With PBEsol+SOC, we obtain for the (1 1 0) surface of cubic WMo2Cr in F-43m (4.3 Å film) (remark: doubtful) a largest local spin magnetic moment μ_spin of 0.291 μB.